formula  symmetry  case  theory  remark  result
CdCaOS  P63mc  in the CaCdOSe lattice  MACE-MPA-0+D3(BJ) (machine-learned potential)  without LO-TO splitting  top zone-centre optical mode 504 1/cm
In2Rh4NbTa3  Amm2  -  PBEsol  -  formation enthalpy -0.4 eV per atom
Pb3AuBa  I4mm  -  r2SCAN  -  lowest zone-center optical phonon frequency (negative if imaginary) 28.52 1/cm
AuRb4Br3  Cmmm  -  r2SCAN+D4  -  low-frequency dielectric constant 5
Zn3MgS3Se  Amm2  -  HSE06  -  formation enthalpy -1.1 eV per atom
GaIrRuV  F-43m  at 4.5 gigapascals  r2SCAN+SOC  -  density of states N(E) averaged over approximately E_F ± 0.2 eV 0.671 states/eV per atom; maximum local spin moment 1.059 μB; max. abs. orbital moment on a single atom 0.025 μB
SiN2  Pa-3  +1.2% biaxial strain in the (001) plane  r2SCAN  -  ΔE vs. the undeformed cell 5.433 meV per atom; half-trace of the in-plane stress tensor (compression negative) 9.669 GPa
CsRb2SbF6  R3  -  PBEsol  -  atomic volume 22 Å3/atom
CaCdGa3  I-4m2  -  LDA  -  atomic volume 20 Å3/atom
SnCaCl4  C2/m  -  LDA  -  bulk modulus B 24 GPa
La6AsP3Se2  C2  +1.6% biaxial strain in the (100) plane  HSE06  -  calculated band-gap energy 0.0 eV
Li2AlRhO4  P2/m  -  HSE06  -  atomic volume 9 Å3/atom